DFT results

* H-passivated Ge(100)-2×1 with each dimer atom bonded to one H, reaction BuSH → SBu* + H* (by S-H scission; BuSH = butanethiol), at a gas pressure of 10 Pa, in a 1.28 nm² simulation cell: transition-state theory on HSE06-D3(BJ)//r²SCAN+rVV10 (remark: r2SCAN+rVV10 missed its lab check on sticking probabilities; the product can fall back, so it assumes a further step that takes 1 s) base-10 logarithm of the per-site net rate in s⁻¹ at 150 °C, assuming no competing reactions -11.3, base-10 logarithm of the per-site net rate in s⁻¹ at 250 °C, assuming no competing reactions -9.3, base-10 logarithm of the per-site net rate in s⁻¹ at 350 °C, assuming no competing reactions -9.6, base-10 logarithm of the per-site net rate in s⁻¹ at 450 °C, assuming no competing reactions -10.1
* polar orthorhombic (Pca21) Hf0.5Zr0.5O2 with Ge on 3.12% of the cation sites and uncompensated vacancies on 1.56% of the O sites, stress-free, one quasi-random Zr16Hf15GeO63 cell, uniform polarization reversal with the polar and spacer layers swapping roles: r²SCAN+rVV10 anion switching displacement relative to the cations (mean) 0.535 Å, effective charge per anion over the polarisation reversal path -1.95 e
* loss of one H atom from adsorbed CH3C(CH2)OH to the Rh(111) surface, leaving CH3C(CH)OH* and H*: optB88-vdW//rev-vdW-DF2 (remark: not checked against measurements) ΔE of reaction with adsorbates at infinite separation -0.04 eV
* reaction SiH4* + F* → SiH3* + HF* on Mo(110) precovered with 10.7 F per nm², surface cell area 1.12 nm²: optB88-vdW//rev-vdW-DF2 (remark: not checked against measurements; the layer rearranges into a higher form than its reference, and a lower one may exist; an adsorbed state may be short-lived; it may split as it lands; the layer has a lower arrangement that the search missed) ΔE of reaction with adsorbates at infinite separation 0.23 eV